With rSCAN, we obtain for CsRbCd₂F₆ (#225) (remark: doubtful: it includes the strain energy of another functional's geometry) an excess enthalpy over a mechanical mixture of Pm3̄m CsCdF₃ and Pm3̄m RbCdF₃ of 1.399 meV/atom.